Calculated properties

- rhombohedral Sr2NiP (space group No. 160): r2SCAN+rVV10 reflectance at 450 nm 43 %, reflectance at 550 nm 36 %, reflectance at 633 nm 44 %, reflectance at 650 nm 44 %